First-principles data

Calculations on one NH3 molecule in hydrogenated amorphous SiC with 42 atomic percent hydrogen (simulated as Si40C44H60) with transition-state theory on PBE0-D3(BJ) on r2SCAN+rVV10 geometries (remark: not checked against measurements; the glass is a bond-switching model; uncertain by an order of magnitude or more; a real film may be far more permeable; in some cells a lower path may be missing) yield a log10 of the permeability in mol/(m s Pa) (dilute gas, 25 °C, median over 5 cells) of -37.0, a log10 of the permeability in mol/(m s Pa) (dilute gas, 200 °C, median over 5 cells) of -29.3 and a log10 of the permeability in mol/(m s Pa) (dilute gas, 400 °C, median over 5 cells) of -25.3.
With transition-state theory on PBE0-D3(BJ) on r2SCAN+rVV10 geometries, we obtain for one H2O molecule in SiO2 in the amorphous state (remark: the same calculation in r2SCAN+rVV10 missed its lab check on average over such films; a learned potential made the glass; may hold only below about 10^5 Pa; uncertain by an order of magnitude or more; a real film may be far more permeable; in some cells what the saddle joins is unconfirmed, or the barrier is only a lower bound for its path, or the gas only turns or shifts at the saddle, or one of the path's saddles is unconfirmed, so the barrier may be too low, or the top is approximate, as no saddle converged, or a lower path may be missing) a log10 of the permeability in mol/(m s Pa) (dilute gas, 25 °C, median over 5 cells) of -20.3.
Calculations on one He atom in amorphous SiBCN with 8 at.% H (Si28B24N54C8H10 model) with transition-state theory on PBE0-D3(BJ) on r2SCAN+rVV10 geometries (remark: not checked against measurements; the glass is a bond-switching model; uncertain by an order of magnitude or more; a real film may be far more permeable) yield a log10 of the permeability in mol/(m s Pa) (dilute gas, 25 °C, median over 5 cells) of -17.4, a log10 of the permeability in mol/(m s Pa) (dilute gas, 200 °C, median over 5 cells) of -15.8 and a log10 of the permeability in mol/(m s Pa) (dilute gas, 400 °C, median over 5 cells) of -15.0.
Calculations on one NO molecule in phosphorus-doped oxide (PSG) with 1 P per 8 Si (Si32P4O74 cell) with transition-state theory on PBE0-D3(BJ) on r2SCAN+rVV10 geometries (remark: not checked against measurements; the glass is a bond-switching model; the search can miss sites where the gas takes an electron or reacts; uncertain by an order of magnitude or more; a real film may be far more permeable) yield a log10 of the permeability in mol/(m s Pa) (dilute gas, 25 °C, median over 5 cells) of -28.4, a log10 of the permeability in mol/(m s Pa) (dilute gas, 200 °C, median over 5 cells) of -23.8, a log10 of the permeability in mol/(m s Pa) (dilute gas, 400 °C, median over 5 cells) of -21.3 and a log10 of the permeability in mol/(m s Pa) (dilute gas, 900 °C, median over 5 cells) of -18.8.
Calculations on one H2O molecule in fluorosilicate glass (SiOF) with 7 atomic percent fluorine (model composition Si36F8O68) (single-cell bottleneck in a ring containing 11 silicon and 11 oxygen atoms, center-to-nearest-atom distance 1.96 Å in the pristine glass, closest approach 2.30 Å between H and O) with transition-state theory on r2SCAN+rVV10 (remark: not checked against measurements; the glass is a bond-switching model; may hold only below about 10^4 Pa; uncertain by an order of magnitude or more; a real film may be far more permeable) yield a log10 of the permeability in mol/(m s Pa) (that cell's, dilute gas, 25 °C) of -14.8.
With transition-state theory on r2SCAN+rVV10, we obtain for one NO molecule in organosilicate glass (SiCOH) with one methyl group to three Si (modelled as Si30C10O55H30) (at one cell's bottleneck, centred 2.06 Å from the nearest atom of the undisturbed glass, closest contact N to H 2.42 Å) (remark: not checked against measurements; the glass is a bond-switching model; the search can miss sites where the gas takes an electron or reacts; the gas only turns or shifts at the saddle; the top is approximate, as no saddle converged; uncertain by an order of magnitude or more; a real film may be far more permeable) a log10 of the permeability in mol/(m s Pa) (that cell's, dilute gas, 25 °C) of -18.7, a log10 of the permeability in mol/(m s Pa) (that cell's, dilute gas, 200 °C) of -17.4 and a log10 of the permeability in mol/(m s Pa) (that cell's, dilute gas, 400 °C) of -16.6.
Calculations on one HF molecule in amorphous Si42C10O64 cell representing H-free SiOC with 9 at.% C with transition-state theory on r2SCAN+rVV10 (remark: not checked against measurements; the glass is a bond-switching model; may hold only below about 10^3 Pa; for the intact gas, which may also react with the glass; uncertain by an order of magnitude or more; a real film may be far more permeable; in some cells a lower path may be missing, or one of the path's saddles is unconfirmed, so the barrier may be too low) yield a log10 of the permeability in mol/(m s Pa) (dilute gas, 25 °C, median over 5 cells) of -12.4.
With transition-state theory on r2SCAN+rVV10, we obtain for one H2 molecule in amorphous HfO2 (at one cell's bottleneck, in a ring of 4 Hf and 4 O atoms, centred 1.8 Å from the nearest atom of the undisturbed glass, closest contact H to O 1.74 Å) (remark: not checked against measurements; a learned potential made the glass; for the intact gas, which may also react with the glass; uncertain by an order of magnitude or more; a real film may be far more permeable) a log10 of the permeability in mol/(m s Pa) (that cell's, dilute gas, 25 °C) of -42.8, a log10 of the permeability in mol/(m s Pa) (that cell's, dilute gas, 200 °C) of -32.1 and a log10 of the permeability in mol/(m s Pa) (that cell's, dilute gas, 400 °C) of -26.7.
Calculations on one Ar atom in Si2N2O in the amorphous state (diffusion bottleneck of a single cell, in an Si6N5O1 ring, centered 1.56 Å from the closest atom of the guest-free glass, closest contact d(Ar–O) = 2.23 Å) with transition-state theory on r2SCAN+rVV10 (remark: not checked against measurements; a learned potential made the glass; uncertain by an order of magnitude or more; a real film may be far more permeable) yield a log10 of the permeability in mol/(m s Pa) (that cell's, dilute gas, 25 °C) of -118.8, a log10 of the permeability in mol/(m s Pa) (that cell's, dilute gas, 200 °C) of -80.2, a log10 of the permeability in mol/(m s Pa) (that cell's, dilute gas, 400 °C) of -60.7 and a log10 of the permeability in mol/(m s Pa) (that cell's, dilute gas, 900 °C) of -41.0.
With transition-state theory on r2SCAN+rVV10, we obtain for one NH3 molecule in organosilicate glass (SiCOH) with CH3/Si = 1 (Si22C22O33H66 model) (bottleneck geometry for a single cell: centre to nearest atom of the empty glass 1.79 Å, shortest guest–glass separation H···H 2.21 Å) (remark: not checked against measurements; the glass is a bond-switching model; what the saddle joins is unconfirmed; the barrier is only a lower bound for its path; a lower path may be missing; uncertain by an order of magnitude or more; a real film may be far more permeable) a log10 of the permeability in mol/(m s Pa) (that cell's, dilute gas, 25 °C) of -15.5, a log10 of the permeability in mol/(m s Pa) (that cell's, dilute gas, 200 °C) of -15.1 and a log10 of the permeability in mol/(m s Pa) (that cell's, dilute gas, 400 °C) of -14.8.
With transition-state theory on PBE0-D3(BJ) on r2SCAN+rVV10 geometries, we obtain for one NO molecule in hydrogenated amorphous silicon, with 10% H (modelled as H12Si108) (remark: not checked against measurements; a learned potential made the glass; the search can miss sites where the gas takes an electron or reacts; for the intact gas, which may also react with the glass; may be too low, as a cell with no path isn't counted; uncertain by an order of magnitude or more; a real film may be far more permeable; in some cells the gas reacts beyond the saddle) a log10 of the permeability in mol/(m s Pa) (dilute gas, 25 °C, median from one cell) of -37.8, a log10 of the permeability in mol/(m s Pa) (dilute gas, 200 °C, median from one cell) of -29.5 and a log10 of the permeability in mol/(m s Pa) (dilute gas, 400 °C, median from one cell) of -25.3.
With transition-state theory on r2SCAN+rVV10, we obtain for one triplet O2 molecule in hydrogenated amorphous carbon (a-C:H) with 36% H (modelled as C96H54) (at one cell's bottleneck, in a ring of 26 C atoms, centred 1.43 Å from the nearest atom of the undisturbed glass, closest contact O to H 1.70 Å) (remark: not checked against measurements; the glass is a bond-switching model; the search can miss sites where the gas takes an electron or reacts; uncertain by an order of magnitude or more; a real film may be far more permeable) a log10 of the permeability in mol/(m s Pa) (that cell's, dilute gas, 200 °C) of -33.7 and a log10 of the permeability in mol/(m s Pa) (that cell's, dilute gas, 400 °C) of -28.2.